r2SCAN run on amorphous InGaZnO4 of low density (4.75 g/cm³), In atom (bonded to 5 O; 3.61 Å from the defect) at an O vacancy (charge 0; the missing O was bonded to 2 Ga and 1 Zn; nearest metals Ga at 2.1 Å, Ga at 2.4 Å, Zn at 2.6 Å, In at 3.6 Å and In at 3.6 Å) (remark: such values missed their lab check, which had only other elements; a learned potential made the glass) finished: ¹¹⁵In quadrupolar coupling constant C_Q = 277 MHz, asymmetry ηQ of the quadrupole coupling tensor = 0.67
HSE06 on r²SCAN geometries run on amorphous mixed oxide of indium, gallium and zinc in the atomic proportions 4:2:3, In atom (bonded to 5 O; to 6 O without the defect; 2.90 Å from the defect) at an O vacancy holding two H (charge +2; as one H on metal and a hydroxyl; the missing O was bonded to 3 In and 1 Zn; nearest metals In at 2.0 Å, Zn at 2.1 Å, In at 2.3 Å, In at 2.7 Å and Ga at 3.1 Å) (remark: such values missed their lab check, which had only other elements; a learned potential made the glass) finished: ¹¹⁵In quadrupolar coupling constant C_Q = 228 MHz